First-principles data

## ZnN4H8Br2 (space group No. 12)
GLLB-SC results
electron band mass: 0.70 mₑ

## Ga2Al3Sb4As (space group Imm2)
PBEsol results
electron band mass: 0.06 mₑ

## Y2CdS4 thiospinel
LDA results
electron band mass: 0.21 mₑ

## Ba2AlTaO6 (space group P4/mmm), +2% biaxial strain in the (001) plane, other dimensions held
RPBE results
remark: doubtful
electron band mass: 0.45 mₑ

## Pb3ZrHf2O9 (space group No. 164)
PBE results
electron band mass: 0.28 mₑ

## anti-Ruddlesden–Popper Ba4As2O (space group No. 139), (100) biaxial strain, ε = +1.6%
PBEsol+D3 results
electron band mass: 0.20 mₑ

## SnCdO2 (space group No. 99), in the unit cell of SnMgO2
PBE+D3(BJ) results
electron band mass: 0.33 mₑ

## W3MoSe8 (space group No. 187)
PBE+D3(BJ) results
electron band mass: 0.49 mₑ